DFT results

crystal	space group	case	method	d_max from Cu to its first coordination shell [Å]	average transverse strain [%]
CoNiAgCu	No. 25	-1% axial strain in the [001] direction	GGA-PBEsol	2.594	0.362